Simulation summary

1. W₃Se₂S₃Te [Cm]: rev-vdW-DF2 reciprocal of the direction-averaged inverse hole effective mass 0.892 m₀, mixing energy relative to W₃Se₅Te and W₃S₅Te in the Cm structure -3.327 meV per atom